DFT results

Within r²SCAN+rVV10, a near-interface Si dangling bond with three C back-bonds at SiO2 on both polar faces of 4H-SiC, in model 3 (0.6 Å into the 4H-SiC from interface 1, the Si face, (0001), of 4H-SiC against SiO2, total charge 0, reaction: Si• + NH3 → Si-NH2 + H) (remark: one path at one site in one model; the bonds that change differ from those named; the released atom ends up bonded, not free; not checked against measurements) is found to have an energy of the initial state relative to the neutral dangling bond alone and NH3 in the gas of -1.27 eV, an energy of the transition state relative to the neutral dangling bond alone and NH3 in the gas of -0.62 eV and an energy of the final state relative to the neutral dangling bond alone and NH3 in the gas of -2.28 eV.